Simulation summary

At the r²SCAN+rVV10 level, AlEt3 adsorbed on bare cubic TaN(100), distorted (coverage 0.65 per nm², intact) (remark: the thin slab distorts; the surface is metastable, as it has a lower form) shows a minimum C-Ta distance between adsorbate C and surface Ta of 2.58 Å, a minimum H-Ta distance between adsorbate H and surface Ta of 2.23 Å, a minimum Al-N distance between adsorbate Al and surface N of 1.89 Å, a largest Al-C bond length change upon adsorption of 0.109 Å and a largest C-H bond length change upon adsorption of 0.010 Å.
At the vdW-DF2 level, PhNH2 on bare Ta(110) (coverage 0.81 per nm², intact) shows a minimum C-Ta distance between adsorbate C and surface Ta of 2.43 Å.